At the DFT-r2SCAN level, MoCoGaC in P63mc shows a relative total energy (P-3m1 phase taken as zero) of -10.17 meV/atom.
According to DFT-HSE06, LaTiNbO6 in P-31c has a calculated Eg (direct) of 5.201 eV, a hole eff. mass (directional harmonic avg.) of 0.865 m₀, a Hill-averaged shear modulus GH of 59.37 GPa, a polycrystalline Young's modulus (Hill) of 157.6 GPa, a C11 of 288.8 GPa and a C12 of 142.9 GPa.
At the DFT-HSE06 level, trigonal RhC6N6H3 in P-31m (biaxially strained by +2.4% in the (0001) plane) shows a volume of 14 Å^3/atom.
According to SCAN, BeSnPSb in Cc (remark: doubtful: the gap is so narrow that the bands may be inverted) has a hole eff. mass (directional harmonic avg.) of 0.137 m₀.
According to DFT-r2SCAN, V8CrMn in C2/m has a volume of 13 Å^3/atom.
At the PET-MAD-S 1.6 (machine-learned potential) level, rhombohedral CdH6Si in R-3 shows a volume of 10 Å^3/atom.
At the r2SCAN+rVV10 level, orthorhombic silicon monotelluride in Cmc2_1 (+1.5% axial strain along [001] at fixed cross-section) shows a total energy per atom referenced to zero strain of 1.954 meV/atom and a uniaxial tensile stress (negative in compression) of 1.448 GPa.
According to GW (G₀W₀@r2SCAN), CTe2 in Pbcn (+0.8% biaxial strain in the (001) plane) has a calculated band gap of 2.5 eV.
According to DFT-PBEsol, rhombohedral AgCa2Cl6Li in R3 (biaxially strained by +2% in the (0001) plane) has a total energy per atom referenced to zero strain of 1.933 meV/atom and an average of the two in-plane principal stresses (tension taken as positive) of 0.829 GPa.
According to PET-MAD-S 1.6 (machine-learned potential), tetragonal AgBiCu in I4/mmm has a volume of 20 Å^3/atom.
In experiments on SeO2 (P42/mbc), the refractive index is 1.76 (at 589 nm). At the rev-vdW-DF2 level, downeyite (selenium(IV) oxide) shows a strong-absorption onset (α = 10 μm⁻¹) of 3.761 eV, a R at 589 nm of 16.22 %, a refractive index at 589 nm of 2.348, a k at 589 nm of 0.000, a refractive index at 193 nm of 1.562 and a k at 193 nm of 1.409.
At the BLYP level, stannite-type CZGS shows an optical transition energy (median) of 4.499 eV.
According to DFT-PBEsol, Ru4Cu2NiAl7 in C2/m has an enthalpy of formation of -0.6 eV/atom.
According to TASK, Pb3Be3S2Se4 in Cm has a calculated Eg (direct) of 2.519 eV.
According to GFN1-xTB (tight binding), tetragonal Co3Si5W in I-4m2 (biaxially strained by +0.8% in the (001) plane) has a total energy per atom referenced to zero strain of 1.007 meV/atom and an average of the two in-plane principal stresses (tension taken as positive) of 1.468 GPa.
According to MS1, hexagonal Ag3As2Ca3Sb in P-62m has an enthalpy of formation of -0.8 eV/atom.
At the DFT-PBEsol level, monoclinic As2BaO6 in C2/c (+1.5% axial strain along [001] at fixed cross-section) shows a total energy per atom referenced to zero strain of 1.264 meV/atom and a uniaxial tensile stress (negative in compression) of 2.307 GPa.
According to GW (G₀W₀@r2SCAN), monoclinic Pb7S6Se2Sn in C2/m (biaxially strained by -0.5% in the (100) plane) has a calculated Eg (direct) of 0.493 eV.
At the DFT-PBEsol level, trigonal MnO6PbW in P312 (UUDD spin arrangement) shows a mean NN distance of 1.966 angstrom.
At the vdW-DF-cx level, orthorhombic CaIrLaPt in Amm2 shows a volume of 23 Å^3/atom.
According to DFT-r2SCAN, RhAgCuAl5 in P3m1 has a volume of 15 Å^3/atom.
According to PET-OMat-S (machine-learned potential), tetragonal AuFeGa2Rh4 in P4/mmm (remark: doubtful: it relaxed to a cell whose proportions differ from the given one's by over 8%) has a lowest zone-centre optic mode frequency (negative when imaginary) of 72.84 cm⁻¹.
According to DFT-r2SCAN, trigonal AuPd2Te6 in P-31m (P-31m-type order, 33% pairs of dissimilar atoms) has a ρ of 8.561 g/cm^3, a mean NN distance of 2.738 angstrom, a cell length a of 7.123 angstrom and a length of lattice vector c of 10.38 angstrom.
According to SCAN, cubic CrRh in Pm-3m has a magnetic moment of 1.6 μ_B/atom.